Calculations on Sn_Ge-N_Ge in diamond-cubic germanium (lowest formation energy configuration for each q) with HSE06 (remark: it may have changed its form) yield a change in formation energy at -2% biaxial strain in the (001) plane in the most favourable orientation (charge -1, Fermi level at the valence band top) of -455 meV.